## an O vacancy near the interface of amorphous La2O3 on amorphous SiO2, 0.5 Å into the amorphous La2O3 from interface 1, total charge +1, reaction: H in the O vacancy → the vacancy + H on a nearby anion
HISS results
remark: one path at one site in one model; may include a change elsewhere in the stack; not checked against measurements
forward energy barrier: 1.43 eV
backward barrier: 0.99 eV
reaction energy: 0.44 eV